DFT results

compound, space group, system, functional, remark, result
2H-tungsten diselenide, -, Cr dopant on a W site, DFT-HSE06, this method missed its lab check on levels, 0–0 transition energy for hole capture starting from charge state -1 0.96 eV; reorganisation energy λ for hole capture by a centre of charge -1 0.10 eV; average phonon energy for hole capture in charge state -1 19 meV; lower bound on the Huang–Rhys factor S for hole capture in charge state -1 5.4; classical barrier for nonradiative hole capture in charge state -1 1.76 eV; peak photon energy emitted if hole capture by the -1 charge state is radiative 0.86 eV
a-InGaZnO4 (cooling rate 3 K/ps), -, "O atom (bonded to 1 In and 2 Ga at 1.85 to 2.19 Å) (the lower in coupling of 2 such), defect-free, melt-quenched sample 5", LAK on r2SCAN geometries, such values missed their lab check; a learned potential made the glass, NQCC C_Q for ¹⁷O 5.13 MHz
InP (F-43m) with Te on 3.12% of the P sites (6.1×10²⁰ cm⁻³), -, "periodic array of neutral dopants, at the undoped r2SCAN+rVV10 lattice, no spin-orbit coupling", HSE06 on r2SCAN geometries, this method missed its lab check, calculated shift in bandgap energy from the undoped to the doped crystal (host-like band edges) -0.012 eV
a free-standing (0001) film of 6 cation layers cut from wurtzite (P63mc) GaN, -, "2×2 cell, with 3 × (NH2⁻ added on the positive face and H⁺ added on the negative face) per 35 Å² cell", LDA on r2SCAN+rVV10 geometries, not checked against measurements, "surface energy (mean of both faces, relative to the crystal and free NH3 at 0 K) 0.31 J/m^2; energy relative to bulk wurtzite (P63mc) and isolated NH3 at 0 K 56.6 meV per cation; adsorption energy ΔE_ads of NH3 on the bare slab, normalized per pair of surface charges added (negative if stabilizing) -4.259 eV"
Y3Pd4, R-3, relaxed using the r2SCAN functional, DFT-r2SCAN, -, Sharvin conductance per unit area through the (0001) plane 0.319 ×10¹⁵ S/m²; Sharvin conductance per unit area through the (10-10) plane 0.285 ×10¹⁵ S/m²; Sharvin conductance per unit area through the (11-20) plane 0.286 ×10¹⁵ S/m²; Sharvin conductance per unit area through the (10-11) plane 0.309 ×10¹⁵ S/m²
the gas-phase dissociative ionization e⁻ + Zr(O)H2 → ZrH2⁺ + O + 2 e⁻, -, -, PBE0-D3(BJ)//ωB97X-D3(BJ), not checked against measurements, thermochemical threshold Eth(0 K) 14.71 eV
"ZrO2:(V,N) in the polar Pca2₁ phase, 12.5% cation-site V and 6.25% anion-site N", -, "zero external stress, random alloy modelled by one Zr28V4O60N4 SQS", r2SCAN+rVV10, the polar phase is strongly distorted; a more distorted form of the stress-free polar phase is lower, "volume per cation site 33.93 Å3; average anion off-centering along the polar direction, relative to the fluorite sites 0.173 Å"
amorphous carbon-doped silicon oxide (SiCOH) with a methyl/Si molar ratio of one third (represented by Si30C10O55H30), -, "one N2 molecule, closest guest–host pair N···H at 2.47 Å, in one cell's bottleneck centred 1.34 Å from the nearest atom of the glass without the guest", PBE0-D3(BJ) on r2SCAN+rVV10 geometries, not checked against measurements; the glass is a bond-switching model; a structure isn't fully relaxed, "diffusion activation energy ED (maximum along the most favourable pathway through the glass, measured from the most stable site) 0.78 eV"
amorphous indium zinc oxide with an atomic In:Zn ratio of 1:5, -, "O atom (bonded to 2 In and 2 Zn at 1.99 to 2.27 Å), defect-free, melt-quenched sample 2", HSE06 on r2SCAN geometries, such values missed their lab check; a learned potential made the glass, NQCC C_Q for ¹⁷O 2.45 MHz
CH3O_ad on the molybdenum (110) facet already bearing Cp ligands at a surface density of 2.3 nm⁻², -, in-plane cell area 1.75 nm², r2SCAN+rVV10//rev-vdW-DF2, the same calculation in rev-vdW-DF2 missed its lab check on clean surfaces, "formation energy relative to CH4(g), H2O(g) and H2(g) -0.39 eV"
aqueous cleavage of the Ge-O bond of GeH(GeH3)2-OH (a cluster model of germanium) by HF with H3O⁺, -, associative route in 1 M pre-associated etchant with 3 extra explicit solvent waters, ωB97M-V/SMD//B3LYP-D4, "this method missed its lab check; no saddle was found, so a constrained structure stands in for it", free energy of the second transition state (Ge–O bond breaking) relative to the isolated reactants at 25 °C 10.1 kJ mol⁻¹
the reaction Ru(C6H6)(chd)* → Ru(cyclo[CCHCHCHCHCH])(chd)* + H* on Ru(0001) precovered with 10.1 H per nm², -, "1.59 nm² cell, chd: 1,3-cyclohexadiene", rev-vdW-DF2, this method missed its lab check on clean surfaces' barriers; the search may have missed a lower arrangement of the layer, "forward activation barrier from the adsorbed reactant 0.72 eV; TS energy shift, covered minus clean surface, gas-referenced 0.34 eV"
reaction AlH(Me-amd)* → Al(Me-amd)* + H* on Al-terminated θ-CuAl2(001), -, "Me-amd: N,N'-dimethylacetamidinate", optB88-vdW//rev-vdW-DF2, the same calculation in rev-vdW-DF2 missed its lab check, forward activation barrier from the adsorbed reactant 0.79 eV
gas-phase dissociative ionization e⁻ + SiMe(NC4H8) → Si(NC4H8)⁺ + CH3 + 2 e⁻, -, ligand: pyrrolidino, r2SCAN-D4//ωB97X-D3(BJ), not checked against measurements, thermochemical threshold Eth(0 K) 9.25 eV
elementary step Ti(NH)Cl3* → Ti(NH)Cl2* + Cl* at the N/Ti-terminated (100) surface of TiN, -, -, optB88-vdW//rev-vdW-DF2, this method puts whole depositions too far uphill, "surface reaction energy ΔE, each adsorbate in its own cell 0.59 eV"
gaseous W(tBu)F5, -, -, PBE0-D3(BJ), -, "dipole moment μ 3.16 D; ε_HOMO -8.34 eV; calculated HOMO–LUMO gap 4.65 eV; ZPE 351.8 kJ mol⁻¹; molar entropy under standard conditions of pressure, 298 K 466 J/(mol K); harmonic IR peak position of the most intense band 682 cm⁻¹"
the reaction IrCp(CO)2(g) + 5/4 NH3(g) → Ir(s) + 3/4 CpH(g) + 5/4 HCN(g) + 2 CO(g) + 3/2 H2(g), -, -, r2SCAN+rVV10//rev-vdW-DF2, "this method missed its lab check, putting depositions too far uphill", "ΔE_rxn (electronic) 4.07 eV; ΔrG at 200 °C, pi = 1 bar for every gas 1.39 eV; ΔrG at 300 °C, pi = 1 bar for every gas 0.94 eV; ΔrG at 400 °C, pi = 1 bar for every gas 0.48 eV"
a-SiO2 with 4.1 Si-CH3 groups/nm², -, "etch step (*O)3Si(CH3) + HF(g) + H2O(g) → (*O)3SiF + CH4(g) + H2O(g) (HF replacing CH3, with H2O as the proton's relay), reacting Si initially has nearest neighbors O at 1.61, 1.64 and 1.66 Å and C at 1.84 Å and loses its bond to the one at 1.84 Å, 1.45 nm² cell", r2SCAN+rVV10, not checked against measurements; one patch of a glass that a learned potential made; one site of one small amorphous model, pre-reaction coadsorption energy of the two molecules (negative values indicate binding) -1.12 eV
elementary step IrH(PF3)4* → Ir(PF3)4* + H* at the Al/Ir-terminated (110) surface of IrAl, -, -, harmonic transition-state theory on r2SCAN+rVV10//rev-vdW-DF2, "the same calculation in rev-vdW-DF2 missed its lab check on barriers; no saddle, as the path falls straight to the products; further bonds break past the saddle", "lg(k_fwd/s⁻¹) at 200 °C 9.3; lg(k_fwd/s⁻¹) at 300 °C 9.8; lg(k_fwd/s⁻¹) at 400 °C 10.2; log10 of the reverse rate coefficient in s⁻¹ per surface site at 300 °C, for unit coverages of the reacting species -3.4; reactive sticking coefficient at 300 °C (log10) -2.1"
gallium(III) arsenide, P6_3mc, growth-type intrinsic stacking fault (I1) on (0001), PBEsol on r2SCAN geometries, -, "electron potential-energy step across the fault, towards the cation face 0.002 eV"
"La- and Nb-codoped o-HfO2 (Pca2₁), La at 3.12% and Nb at 3.12% of the cation sublattice", -, "zero external stress, single Hf30LaNbO64 SQS cell, concerted ferroelectric switching via tetragonal geometry", DFT-PBEsol, not checked against measurements, ferroelectric switching barrier 66.9 meV per formula unit; energy difference between the reversed and initial states at fixed dopant positions -3.5 meV per formula unit; Ps along c (ΔP/2) 53.5 μC cm⁻²
CH3-Si(111) (every atop Si site bearing one CH3), -, "etch step (*Si)3Si(CH3) + HF(g) + HF(g) → (*Si)2SiF(CH3) + *SiH + HF(g) (HF breaking the Si-Si back bond, with a second HF as the proton's relay), simulation cell of 1.15 nm²", HSE06-D3(BJ)//r2SCAN+rVV10 with a ωB97M-V cluster correction, r2SCAN+rVV10 missed its lab check on barriers, "activation barrier relative to the adsorbed reactants 1.88 eV; ΔE‡ measured from the separated reactants 1.43 eV; E(TS) − E(adsorbed products) 1.62 eV; overall Ea (max. rise from any state to a later one, incl. desorption) 1.98 eV"
gas-phase dissociative ionization e⁻ + Ru(allyl)I(CO)2 → RuI(CO)2⁺ + allyl + 2 e⁻, -, -, ωB97M-V//ωB97X-D3(BJ), not checked against measurements, thermochemical threshold Eth(0 K) 10.80 eV
monoclinic HfO2, P21/c, "interstitial Mo, charge +1, spin 1/2, about C1 symmetry, nucleus: Mo with 6 O at 2.10 to 2.23 Å and 3 Hf at 2.58 to 2.70 Å, part of the defect and with the most spin", r2SCAN on HSE06 geometries, not checked against measurements, quadrupole coupling constant e²qQ/h of ⁹⁵Mo 4.95 MHz
hydrogenated amorphous silicon carbide (SiC:H) with 42% H (modelled as Si40C44H60), -, "reaction Si-C + H2O → Si-OH + H-C of one molecule with one Si-C bond, at one 1.9 Å bond picked as typical, with the attacked Si bonded to 4 C, and the leaving C to 2 H and 2 Si at angles of 106°, 108° and 109° to the bond, at the transition state", r2SCAN+rVV10, the glass is a bond-switching model, imaginary-mode wavenumber with the rest of the host held rigid 884 cm⁻¹; interatomic distance from the attacked Si center to the leaving-group C 2.40 Å; Si–O_mol distance at the attacked Si 1.95 Å; distance between the attacking molecule's oxygen and the transferring hydrogen 1.27 Å; d(C_leaving–H_transferred) 1.26 Å
wurtzite Al0.67Sc0.33N:Mg (6.25% of cation sites) with compensating N vacancies (2.08% of N sites), -, "stress-free, Al29Sc16Mg3N47 SQS supercell, one configuration, monodomain", DFT-HSE06, not checked against measurements, elastic constant C11 287 GPa; elastic constant C12 141 GPa; elastic constant C13 124 GPa; elastic constant C33 181 GPa; elastic constant C44 96 GPa
[Ti(C3H4O3)(OH)2(H2O)2] in aqueous solution, -, "octahedral, singlet, ligand bound by 1 alcohol O and 1 carboxyl O; ligand, in any protonation state: L-lactate", B3LYP-D4/C-PCM with 12 explicit outer waters, -, mean bond length from Ti to the ligand's alcohol O 1.844 Å; mean length of the Ti–O bonds to the ligand's carboxyl donors 2.086 Å; mean titanium–oxygen distance for coordinated OH⁻ 1.856 Å; ⟨r(Ti–OH2)⟩ 2.135 Å; number of solute–H···OH₂ hydrogen bonds to the outer waters 5; number of hydrogen bonds accepted from outer-sphere water molecules 5
amorphous Ga2O3, -, "Ga atom (bonded to 5 O; 3.71 Å from the defect) at an O vacancy holding one H (charge -1; as H on metal; the missing O was bonded to 3 Ga; nearest metals Ga at 1.7 Å, Ga at 1.8 Å, Ga at 2.5 Å, Ga at 3.0 Å and Ga at 3.7 Å)", LAK on r2SCAN geometries, "such values missed their lab check; a learned potential made the glass; metals trap two of the electrons, and in HSE06 such forms are almost never as stable as charge +1", ⁷¹Ga QCC (C_Q) 10.1 MHz
amorphous In-Zn oxide (In:Zn = 2:1), -, "O atom (bonded to 3 In and 1 Zn at 2.03 to 2.30 Å), defect-free, quenched sample 1", DFT-r2SCAN, "such values missed their lab check; a learned potential made the glass; the sign means little, as η is near 1", NQCC C_Q for ¹⁷O 3.43 MHz; quadrupole asymmetry parameter η 0.95
gaseous Fe(CO)3(CNMe), -, name: tricarbonyl(methyl isocyanide)iron, PBE0-D3(BJ)//ωB97X-D3(BJ), not checked against measurements, vertical photodetachment energy of the anion 2.55 eV
amorphous gallium zinc oxide with an atomic Ga:Zn ratio of 1:2, -, "O atom (neighbours Ga at 1.86 Å (which has 4 O), Zn at 2.02 Å (4 O), Zn at 2.12 Å (4 O), Ga at 2.17 Å (4 O); 2.31 Å from the defect) at interstitial H (charge -1; as H on metal; nearest metals Ga at 1.6 Å, Zn at 1.8 Å, Zn at 2.8 Å, Ga at 2.9 Å and Ga at 2.9 Å)", DFT-r2SCAN, "not checked against measurements; a learned potential made the glass; usually not the lowest form at this charge; without the cell's charged background, about 0.2 eV higher per unit of positive charge; with the core hole its sign may differ", "O 1s XPS binding energy shift (initial-state approximation) referenced to the mean of all O sites in the defect-free film 0.22 eV; O 1s binding energy shift in the initial-state approximation, relative to the same atom without the defect -0.59 eV"
reactant complex of the gas-phase reaction Si(CH3)3(N(CH3)2) + Si(NH2)(OSiH3)3 → Si(CH3)3(NHSi(OSiH3)3) + HN(CH3)2, -, singlet; second reactant: a molecular model of an amino group on oxide; surface modeled: silicon oxynitride, PW6B95-D3(BJ)//ωB97X-D3(BJ), not checked against measurements, enthalpy change from the free reactants at 298 K -32.8 kJ mol⁻¹